{"formula": "crystalline RhTa on amorphous HfO2 with 4.5 O/nm² between them", "xc": "r²SCAN", "remark": "a learned potential made the glass", "vacuum work function of the electrode cleaved from the insulator [eV]": 5.478, "work per unit area to separate the interface without relaxation [J m⁻²]": 3.513}
{"formula": "a-ZrO2 with a crystalline Ni3Pt metal gate", "xc": "r²SCAN", "remark": "a learned potential made the glass", "vacuum work function of the electrode cleaved from the insulator [eV]": 4.911, "work per unit area to separate the interface without relaxation [J m⁻²]": 1.581}
{"formula": "Ba3Lu on amorphous Al2O3", "xc": "r²SCAN", "remark": "a learned potential made the glass", "vacuum work function of the electrode cleaved from the insulator [eV]": 2.333}
{"formula": "a-HfO2 with a crystalline Sc3Lu metal gate, with 7 interfacial O atoms per nm²", "xc": "r²SCAN", "remark": "a learned potential made the glass", "vacuum work function of the electrode cleaved from the insulator [eV]": 3.273, "work per unit area to separate the interface without relaxation [J m⁻²]": 3.535}
{"formula": "largely disordered Al3Pb on amorphous HfO2 with 7 O/nm² between them", "xc": "r²SCAN", "remark": "a learned potential made the glass", "vacuum work function of the electrode cleaved from the insulator [eV]": 4.467}
{"formula": "a-ZrO2 with a crystalline Mo3Ta metal gate", "xc": "r²SCAN", "remark": "a learned potential made the glass", "vacuum work function of the electrode cleaved from the insulator [eV]": 3.806, "work per unit area to separate the interface without relaxation [J m⁻²]": 3.232}
{"formula": "a-Al2O3 with a largely disordered BeHf metal gate", "xc": "r²SCAN", "remark": "a learned potential made the glass", "vacuum work function of the electrode cleaved from the insulator [eV]": 3.537, "work per unit area to separate the interface without relaxation [J m⁻²]": 4.110}
{"formula": "a-HfO2 with a largely disordered CrHf metal gate, with 4.5 interfacial O atoms per nm²", "xc": "r²SCAN", "remark": "a learned potential made the glass", "vacuum work function of the electrode cleaved from the insulator [eV]": 3.702}